Calculated properties

1. O vacancy near the interface of amorphous Al₂O₃ on the (001) surface of bixbyite In₂O₃, 7.3 Å into the bixbyite In2O3 from interface 1, at a site bonded to 4 In: hybrid DFT (HSE06) (remark: one site in one model; one charge is only metastable; not converged with the cell's size; this method missed its lab check; includes rebonding) vertical level above valence band of bixbyite In2O3 (charge +2 to +1) 3.05 eV, lattice relaxation energy following the vertical +2 → +1 transition 0.40 eV, vertical level above valence band of bixbyite In2O3 (charge +1 to +2) 1.92 eV, lattice relaxation energy following the vertical +1 → +2 transition 0.74 eV, mass-weighted distortion ΔQ (+2/+1) 6.9 amu^½ Å